Relaxed structures from a DFT study of 4H-SiC (P63mc) with Mg on 6.25% of the C sites (3.0×10²¹ cm⁻³); periodic array of neutral dopants, site beside 4 Si (quasi-cubic), at the undoped r2SCAN lattice

They can include metastable forms, forms that only their symmetry keeps from distorting, and reference structures, such as a clean host or a free molecule. Many lattices were held, and may come from another functional.

A doped cell (15 C, 1 Mg and 16 Si atoms), relaxed in r2SCAN on the undoped crystal's lattice:
32
Lattice="6.1556 0 0 -3.0778 5.3309 0 0 0 10.0772" pbc="T T T"
Mg 3.108 4.183 1.561
C 3.098 0.046 1.808
C 1.561 2.582 1.871
C 4.641 2.579 1.871
Si 0.023 1.409 2.395
Si 3.099 1.711 2.554
Si -1.07 4.187 2.795
Si 1.129 4.2 2.791
C 0.022 1.735 4.409
C 3.1 1.743 4.438
C -1.498 4.403 4.551
C 1.543 4.404 4.554
Si -3.055 5.315 5.038
Si -1.493 2.616 5.072
Si 1.538 2.617 5.071
Si 0.022 5.31 5.127
C 0.024 0.034 6.93
C -1.522 2.693 6.94
C 1.569 2.693 6.94
C 3.101 0.019 6.952
Si 1.58 0.93 7.518
Si 4.623 0.929 7.518
Si 0.023 3.574 7.55
Si 3.101 3.602 7.562
C 1.637 1.006 9.35
C 4.568 1.004 9.35
C 0.024 3.61 9.444
C 3.103 3.702 9.484
Si 0.024 0.327 9.894
Si 3.101 0.068 10.036
Si -1.507 2.717 10.043
Si 1.556 2.718 10.045

A doped cell (15 C, 1 Mg and 16 Si atoms), relaxed in r2SCAN on the undoped crystal's lattice:
32
Lattice="6.1556 0 0 -3.0778 5.3309 0 0 0 10.0772" pbc="T T T"
Si -1.532 2.662 0.008
C 0.082 0.019 1.812
C 1.564 2.585 1.812
C 0.014 5.323 1.843
C -1.523 2.656 1.892
Si 1.636 4.386 2.222
Si 0.024 1.763 2.507
Si 3.089 1.761 2.484
Si -1.519 4.441 2.484
Mg 0.832 4.848 4.307
C -0.014 1.785 4.393
C 3.111 1.771 4.389
C -1.518 4.416 4.39
Si -1.525 2.657 5.047
Si 1.556 2.68 5.13
Si 3.072 5.308 5.13
Si 2.246 0.48 5.44
C 4.607 2.671 6.928
C 3.058 0.011 7.007
C 6.148 0.005 7.027
C 1.531 2.67 7.027
Si 4.605 0.898 7.582
Si -0.014 3.559 7.582
Si 3.07 3.558 7.598
Si 1.494 0.914 7.666
C 1.549 0.883 9.468
C 4.622 0.892 9.46
C -0.001 3.548 9.46
C 3.091 3.546 9.468
Si 0.024 0.004 10.049
Si 1.547 2.643 10.049
Si 0.003 5.329 10.064

A doped cell (MgSi16C15), relaxed in r2SCAN on the undoped crystal's lattice:
{"group": "P3m1", "cell": {"a": 6.156, "c": 10.077}, "sites": [["C", "1a", 0, 0, 0.6982], ["C", "1b", "1/3", "2/3", 0.9371], ["C", "1c", "2/3", "1/3", 0.4388], ["C", "3d", 0.0059, 0.5029, 0.6841], ["C", "3d", 0.1668, 0.3336, 0.4439], ["C", "3d", 0.3362, 0.1681, 0.9345], ["C", "3d", 0.5002, 0.0005, 0.1889], ["Mg", "1a", 0, 0, 0.1069], ["Si", "1a", 0, 0, 0.5019], ["Si", "1a", 0, 0, 0.8836], ["Si", "1b", "1/3", "2/3", 0.7489], ["Si", "1c", "2/3", "1/3", 0.2505], ["Si", "3d", 0.0009, 0.5005, 0.4998], ["Si", "3d", 0.0039, 0.5019, 0.0023], ["Si", "3d", 0.1707, 0.3414, 0.2581], ["Si", "3d", 0.3643, 0.1822, 0.7452]]}
